Calculated properties

Within PET-OMat-S (machine-learned potential), C14 ScOs$_{2}$ is found to have an E$_{form}$ of -0.39 eV atom⁻¹.
Within SevenNet-l3i5 (machine-learned potential), Nb$_{6}$HgSn in Pm-3, cubic is found to have an E$_{form}$ of -0.03 eV atom⁻¹.
Within MACE-MPA-0 (machine-learned potential), ScInGa$_{4}$Al$_{6}$N$_{12}$ in P1, triclinic is found to have an E$_{form}$ of -1.02 eV atom⁻¹.
Within DFT-PBE, rhombohedral CsGeCl$_{3}$ in R3m, rhombohedral is found to have an E$_{form}$ of -1.41 eV atom⁻¹.
Within DFT (LDA), GeBi$_{2}$Te$_{4}$ in R3m, rhombohedral is found to have an E$_{form}$ of -0.15 eV atom⁻¹. As measured, GeBi2Te4 (R-3m) has a formation enthalpy of -114 kJ/mol.
Within DFT (LDA), ilmenite-type MgTiO$_{3}$ is found to have an E$_{form}$ of -3.24 eV atom⁻¹. In the lab, it shows a formation enthalpy of -375.8 kcal/mol (geikielite).
Pa$_{4}$S$_{7}$O in P-43m, cubic was studied in DFT-PBEsol, where its E$_{form}$ equals -1.78 eV atom⁻¹.
Within vdW-DF, TlInS$_{2}$ in I222, orthorhombic is found to have an E$_{form}$ of -0.52 eV atom⁻¹.
Within PET-OMat-S (machine-learned potential), Mg$_{4}$SiGe in R-3m, rhombohedral is found to have an E$_{form}$ of -0.21 eV atom⁻¹.
Cd6SnSb in P4/mmm was studied in DFT-PBE, where its E$_{form}$ equals 0.07 eV atom⁻¹.
Mo2WC3 in R32 was studied in DFT-PBE, where its E$_{form}$ equals -0.20 eV atom⁻¹.
Within DFT-PBEsol, Ga$_{3}$B$_{3}$As$_{5}$N in P31m, trigonal is found to have an E$_{form}$ of -0.09 eV atom⁻¹.
CoNi$_{2}$Si$_{6}$ in Immm, orthorhombic was studied in DFT (LDA) (remark: doubtful: it includes the strain energy of another functional's geometry), where its E$_{form}$ equals -0.55 eV atom⁻¹.
AlPO$_{4}$ in P2$_{1}$, monoclinic was studied in DFT-PBEsol, where its E$_{form}$ equals -2.70 eV atom⁻¹. Measurements on AlPO4 (phase not stated) find a formation enthalpy of -1733.8 kJ/mol, or -2.9949 eV/atom (single crystal, 298 K).
Si$_{2}$GeSn in P3m1, trigonal was studied in PET-OMat-S (machine-learned potential), where its E$_{form}$ equals 0.12 eV atom⁻¹.
Within DFT-PBE, ZrTiGe2Si2 in P2 is found to have an E$_{form}$ of -0.48 eV atom⁻¹.